Q: What does r²SCAN give for LaCuIn (P-62m)?
A: The DOS within ~0.2 eV of E_F is 0.572 states/eV per atom.

Q: What does GGA-PBEsol give for a (11-20) slab of HfZrBiSb (≈10 Å thick, Bi → As substitution at the outermost Bi sites)?
A: The DOS within ~0.2 eV of E_F is 0.715 states/eV per atom.

Task: estimate the r²SCAN+SOC result for the (100) surface plane of NbIr (No. 51) (slab thickness = 13.7 Å).
Answer: DOS within ~0.2 eV of E_F 0.607 states/eV per atom

Q: What does GGA-PBEsol give for the (001) surface plane of LaRhBN (No. 129) (slab thickness = 22.4 Å)?
A: The DOS within ~0.2 eV of E_F is 0.245 states/eV per atom.

Q: What does r²SCAN give for the (11-20) surface of Hf3O (P6322) (11.0 Å film)?
A: The DOS within ~0.2 eV of E_F is 0.650 states/eV per atom.

Task: estimate the LDA result for the (001) surface plane of TaCo₂B₄ (No. 71) (slab thickness = 6.2 Å).
Answer: DOS within ~0.2 eV of E_F 0.672 states/eV per atom

Task: estimate the WC result for the (110) surface of Y3Au2Zn (P4/mmm) (12.6 Å film).
Answer: DOS within ~0.2 eV of E_F 0.829 states/eV per atom

Task: estimate the HSE06 result for the (100) surface plane of ordered Ta₀.₁₂₅Nb₀.₈₇₅ (No. 139) (slab thickness = 11.6 Å).
Answer: DOS within ~0.2 eV of E_F 1.109 states/eV per atom

Task: estimate the r²SCAN+SOC result for the (110) surface of LaScAgGa (F-43m) (12.6 Å film).
Answer: DOS within ~0.2 eV of E_F 0.776 states/eV per atom

Task: estimate the LDA result for the (010) surface plane of Ca₃Al₂Si₂ (No. 71) (slab thickness = 6.7 Å).
Answer: DOS within ~0.2 eV of E_F 0.544 states/eV per atom

Q: What does r²SCAN give for the (001) surface plane of NbIr₂ (No. 141) (slab thickness = 12.0 Å)?
A: The DOS within ~0.2 eV of E_F is 0.682 states/eV per atom.

Q: What does LDA give for the (101) surface plane of NbPd₂Al₃ (No. 123) (slab thickness = 5.6 Å) (remark: doubtful)?
A: The DOS within ~0.2 eV of E_F is 0.576 states/eV per atom.

Q: What does r²SCAN give for a (110) slab of TiTaMn (with a thickness of about 11 Å)?
A: The DOS within ~0.2 eV of E_F is 0.751 states/eV per atom.

Q: What does MS1 give for Zr2AuGe2 (P4/mbm)?
A: The DOS within ~0.2 eV of E_F is 0.369 states/eV per atom.

Q: What does GGA-PBEsol give for BaLaAu₂Sn₂ (No. 164)?
A: The DOS within ~0.2 eV of E_F is 0.436 states/eV per atom, the Voigt–Reuss–Hill shear modulus is 29.02 GPa, the Young's modulus E in the Hill approximation is 74.23 GPa, the elastic tensor component C11 is 126.3 GPa, the elastic tensor component C12 is 39.12 GPa and the elastic tensor component C13 is 38.32 GPa.

Task: estimate the HSE06 result for Ta₄Al₂CN (No. 164).
Answer: DOS within ~0.2 eV of E_F 0.219 states/eV per atom